DFT results

With PET-OMat-S (machine-learned potential), we obtain for NbIr2Co in Cmcm a Voigt–Reuss–Hill shear modulus of 135.5 GPa, a Hill Young's modulus EH of 348.0 GPa, a Poisson's ratio (Voigt–Reuss–Hill average) of 0.284, an isotropic aggregate VP of 5.360 km/s, a transverse sound velocity vt of the polycrystalline aggregate of 2.944 km/s and a θD from the mean sound velocity of 403.2 K.
With MACE-MPA-0 (machine-learned potential), we obtain for Ti3Ni13 in #187 a Voigt–Reuss–Hill shear modulus of 80.81 GPa, a Hill Young's modulus EH of 211.4 GPa, a c11 of 303.5 GPa, a c12 of 141.8 GPa, a c13 of 106.7 GPa and a c33 of 331.8 GPa.
Calculations on HfAu4Cd in #12 (using the HfAu4Zn cell parameters) with MACE-MPA-0 (machine-learned potential) yield a Voigt–Reuss–Hill shear modulus of 43.29 GPa, a Hill Young's modulus EH of 120.0 GPa, a Poisson's ratio (Voigt–Reuss–Hill average) of 0.386, an isotropic aggregate VP of 3.747 km/s, a transverse sound velocity vt of the polycrystalline aggregate of 1.613 km/s and a θD from the mean sound velocity of 207.3 K.
With PET-OMat-S (machine-learned potential), we obtain for CsTiSe2 in #15 a Voigt–Reuss–Hill shear modulus of 5.53 GPa, a Hill Young's modulus EH of 14.29 GPa, a Poisson's ratio (Voigt–Reuss–Hill average) of 0.293, an isotropic aggregate VP of 2.244 km/s, a transverse sound velocity vt of the polycrystalline aggregate of 1.215 km/s and a θD from the mean sound velocity of 120.5 K.
Calculations on Fe7Si in #139 with PET-OMat-S (machine-learned potential) yield a Voigt–Reuss–Hill shear modulus of 82.91 GPa, a Hill Young's modulus EH of 211.3 GPa, a c11 of 289.1 GPa, a c12 of 47.61 GPa, a c13 of 126.7 GPa and a c33 of 223.6 GPa.
With MACE-MPA-0 (machine-learned potential), we obtain for LaPtSn in #216 a Voigt–Reuss–Hill shear modulus of 21.55 GPa, a Hill Young's modulus EH of 59.00 GPa, a c11 of 122.3 GPa, a c12 of 51.21 GPa, a c44 of 15.23 GPa and a Poisson's ratio (Voigt–Reuss–Hill average) of 0.369.
Calculations on Ag6InGe in #69 with SevenNet-0 (machine-learned potential) yield a Voigt–Reuss–Hill shear modulus of 10.16 GPa, a Hill Young's modulus EH of 29.32 GPa, a Poisson's ratio (Voigt–Reuss–Hill average) of 0.442, an isotropic aggregate VP of 3.263 km/s, a transverse sound velocity vt of the polycrystalline aggregate of 1.049 km/s and a θD from the mean sound velocity of 133.8 K.
Calculations on K2CdPb in #63 with optB88-vdW yield a Voigt–Reuss–Hill shear modulus of 9.16 GPa, a Hill Young's modulus EH of 23.02 GPa, a Poisson's ratio (Voigt–Reuss–Hill average) of 0.256, an isotropic aggregate VP of 2.530 km/s, a transverse sound velocity vt of the polycrystalline aggregate of 1.448 km/s and a θD from the mean sound velocity of 142.7 K.
With MACE-MPA-0 (machine-learned potential), we obtain for K5PtAgO2 in #123 a Voigt–Reuss–Hill shear modulus of 11.35 GPa, a Hill Young's modulus EH of 28.26 GPa, a c11 of 34.46 GPa, a c12 of 5.13 GPa, a c13 of 8.30 GPa and a c33 of 60.28 GPa.
With PET-MAD-S 1.6 (machine-learned potential), we obtain for SrCuAsF in #129 a Voigt–Reuss–Hill shear modulus of 27.93 GPa, a Hill Young's modulus EH of 73.86 GPa, a c11 of 106.3 GPa, a c12 of 48.66 GPa, a c13 of 59.31 GPa and a c33 of 79.18 GPa.
Calculations on CaGaNO in #29 with MACE-MPA-0 (machine-learned potential) yield a Voigt–Reuss–Hill shear modulus of 37.99 GPa, a Hill Young's modulus EH of 101.3 GPa, a Poisson's ratio (Voigt–Reuss–Hill average) of 0.333, an isotropic aggregate VP of 6.141 km/s, a transverse sound velocity vt of the polycrystalline aggregate of 3.075 km/s and a θD from the mean sound velocity of 421.7 K.
Calculations on NbMnAl in #194 with GGA-PBEsol yield a Voigt–Reuss–Hill shear modulus of 62.97 GPa, a Hill Young's modulus EH of 165.8 GPa, a c11 of 257.1 GPa, a c12 of 122.4 GPa, a c13 of 78.69 GPa and a c33 of 282.7 GPa.
With PET-OMat-S (machine-learned potential), we obtain for MoWIr4Cd2 in #123 a Voigt–Reuss–Hill shear modulus of 94.73 GPa, a Hill Young's modulus EH of 246.2 GPa, a c11 of 317.1 GPa, a c12 of 148.4 GPa, a c13 of 157.2 GPa and a c33 of 282.9 GPa.
With r²SCAN, we obtain for Ni2CuAl4 in #139 (remark: doubtful) a Voigt–Reuss–Hill shear modulus of 67.84 GPa, a Hill Young's modulus EH of 172.1 GPa, a c11 of 213.2 GPa, a c12 of 65.20 GPa, a c33 of 202.4 GPa and a Poisson's ratio (Voigt–Reuss–Hill average) of 0.268.
Calculations on Au2CdSiSe3Te in Cm (at 0.5 GPa) with r²SCAN yield a Voigt–Reuss–Hill shear modulus of 12.86 GPa, a Hill Young's modulus EH of 34.11 GPa, a Poisson's ratio (Voigt–Reuss–Hill average) of 0.326, an isotropic aggregate VP of 2.636 km/s and a transverse sound velocity vt of the polycrystalline aggregate of 1.339 km/s.
With HSE, we obtain for Mn2AlZn in #123 (remark: doubtful) a Voigt–Reuss–Hill shear modulus of 53.93 GPa, a Hill Young's modulus EH of 132.5 GPa, a c11 of 133.2 GPa, a c12 of 59.25 GPa, a c13 of 59.07 GPa and a c33 of 113.1 GPa.
With PET-OMat-S (machine-learned potential), we obtain for MgHg2S2Se in Cmc21 a Voigt–Reuss–Hill shear modulus of 16.23 GPa, a Hill Young's modulus EH of 43.74 GPa, a Poisson's ratio (Voigt–Reuss–Hill average) of 0.348, an isotropic aggregate VP of 3.442 km/s, a transverse sound velocity vt of the polycrystalline aggregate of 1.664 km/s and a θD from the mean sound velocity of 185.9 K.
Calculations on ZrFe2Sn in Fm-3m with GGA-PBEsol yield a Voigt–Reuss–Hill shear modulus of 107.3 GPa, a Hill Young's modulus EH of 271.0 GPa, a c11 of 333.1 GPa, a c12 of 119.1 GPa, a c44 of 107.5 GPa and a Poisson's ratio (Voigt–Reuss–Hill average) of 0.263.
Calculations on Lu4SiSe3 in I4/mmm with PET-OMat-S (machine-learned potential) yield a Voigt–Reuss–Hill shear modulus of 43.92 GPa, a Hill Young's modulus EH of 110.8 GPa, a c11 of 199.2 GPa, a c12 of 21.89 GPa, a c13 of 21.23 GPa and a c33 of 169.4 GPa.
Calculations on Ta2Ni2AlIn in P-4m2 with LDA yield a Voigt–Reuss–Hill shear modulus of 90.11 GPa, a Hill Young's modulus EH of 231.4 GPa, a c11 of 298.5 GPa, a c12 of 127.6 GPa, a c13 of 110.6 GPa and a c33 of 314.2 GPa.
Calculations on BaCu2O3 in #65 with MACE-MPA-0 (machine-learned potential) yield a Voigt–Reuss–Hill shear modulus of 42.75 GPa, a Hill Young's modulus EH of 109.6 GPa, a Γ-point frequency of the computational cell's topmost phonon branch of 571.3 cm^-1, a Poisson's ratio (Voigt–Reuss–Hill average) of 0.282, an isotropic aggregate VP of 5.031 km/s and a transverse sound velocity vt of the polycrystalline aggregate of 2.772 km/s.
With PET-OMat-S (machine-learned potential), we obtain for Mg4PtRh in #65 a Voigt–Reuss–Hill shear modulus of 38.42 GPa, a Hill Young's modulus EH of 96.14 GPa, a Poisson's ratio (Voigt–Reuss–Hill average) of 0.251, an isotropic aggregate VP of 4.307 km/s, a transverse sound velocity vt of the polycrystalline aggregate of 2.483 km/s and a θD from the mean sound velocity of 315.8 K.
With MACE-MPA-0 (machine-learned potential), we obtain for Co4PdNi in #187 a Voigt–Reuss–Hill shear modulus of 88.46 GPa, a Hill Young's modulus EH of 229.9 GPa, a c11 of 325.1 GPa, a c12 of 151.5 GPa, a c13 of 101.8 GPa and a c33 of 358.1 GPa.
With MACE-MPA-0 (machine-learned potential), we obtain for CuTa2Sb3 in #115 a Voigt–Reuss–Hill shear modulus of 71.94 GPa, a Hill Young's modulus EH of 185.3 GPa, a c11 of 197.9 GPa, a c12 of 121.7 GPa, a c13 of 103.6 GPa and a c33 of 261.3 GPa.